Computed values

r2SCAN run on Ba2SnBi2 [Immm], (001) surface, 5.1 Å film finished: mean nearest-neighbor separation = 3.377 angstrom, z_max − z_min of the slab's atomic positions = 4.016 angstrom, minimum distance between any two atoms = 3.252 angstrom
r2SCAN run on HfIr2Sc2 [P-3m1], (11-20) slab, 6.7 Å thick layer finished: mean nearest-neighbor separation = 2.663 angstrom, z_max − z_min of the slab's atomic positions = 4.562 angstrom, minimum distance between any two atoms = 2.623 angstrom
HSE06+D3 run on Br2FY [Immm], two-dimensional crystal, 4-layer finished: mean nearest-neighbor separation = 2.481 angstrom, thickness between the outermost atoms = 24.04 angstrom, average spacing between neighboring layers = 6.733 angstrom
PBEsol run on orthorhombic BaCu2Se2, (001) slab, 10.6 Å thick layer finished: mean nearest-neighbor separation = 2.522 angstrom, z_max − z_min of the slab's atomic positions = 8.823 angstrom, minimum distance between any two atoms = 2.329 angstrom
r2SCAN run on Al6AuGe4La2 [R-3m], (10-11) slab, 11.0 Å thick layer finished: mean nearest-neighbor separation = 2.603 angstrom, z_max − z_min of the slab's atomic positions = 10.05 angstrom, minimum distance between any two atoms = 2.436 angstrom
r2SCAN run on AuMg4Pd3 [R-3m], (11-20) slab, 4.5 Å thick layer finished: mean nearest-neighbor separation = 2.684 angstrom, z_max − z_min of the slab's atomic positions = 2.554 angstrom, minimum distance between any two atoms = 2.653 angstrom
r2SCAN run on F6LiRbRh [P312], (11-20) slab, 10.5 Å thick layer finished: mean nearest-neighbor separation = 1.964 angstrom, z_max − z_min of the slab's atomic positions = 9.777 angstrom, minimum distance between any two atoms = 1.712 angstrom
r2SCAN run on Ir5Pt [Cmmm], (100) slab, 3.8 Å thick layer finished: mean nearest-neighbor separation = 2.584 angstrom, z_max − z_min of the slab's atomic positions = 2.374 angstrom, minimum distance between any two atoms = 2.557 angstrom
r²SCAN+D3(BJ) run on Bi2PoSe2 [R3m], two-dimensional crystal, 3-layer finished: mean nearest-neighbor separation = 3.005 angstrom, thickness between the outermost atoms = 27.14 angstrom, average spacing between neighboring layers = 10.00 angstrom
PBEsol run on Mn2NbZr [P4/mmm], (110) slab, 4.3 Å thick layer finished: mean nearest-neighbor separation = 2.465 angstrom, z_max − z_min of the slab's atomic positions = 2.498 angstrom, minimum distance between any two atoms = 2.412 angstrom
r2SCAN run on Co3Ta [I4/mmm], (100) slab, 5.4 Å thick layer finished: mean nearest-neighbor separation = 2.513 angstrom, z_max − z_min of the slab's atomic positions = 3.789 angstrom, minimum distance between any two atoms = 2.475 angstrom
r2SCAN run on Al4CoGe2Y2 [I4/mmm], (101) slab, 8.0 Å thick layer finished: mean nearest-neighbor separation = 2.576 angstrom, z_max − z_min of the slab's atomic positions = 7.177 angstrom, minimum distance between any two atoms = 2.339 angstrom
r2SCAN run on B4FeTa [P6/mmm], (11-20) slab, 9.3 Å thick layer finished: mean nearest-neighbor separation = 1.933 angstrom, z_max − z_min of the slab's atomic positions = 7.711 angstrom, minimum distance between any two atoms = 1.749 angstrom
r2SCAN run on AgBaZn2 [R-3m], (11-20) slab, 4.5 Å thick layer finished: mean nearest-neighbor separation = 2.800 angstrom, z_max − z_min of the slab's atomic positions = 2.455 angstrom, minimum distance between any two atoms = 2.619 angstrom
r2SCAN run on Zr2AgAl2 [P4/mbm], (100) surface, 13.2 Å film finished: mean nearest-neighbor separation = 2.689 angstrom, z_max − z_min of the slab's atomic positions = 12.20 angstrom, minimum distance between any two atoms = 2.559 angstrom
HSE06 run on tricalcium dinitride [C2/m], (100) slab, 12.1 Å thick layer finished: mean nearest-neighbor separation = 2.377 angstrom, z_max − z_min of the slab's atomic positions = 11.10 angstrom, minimum distance between any two atoms = 2.305 angstrom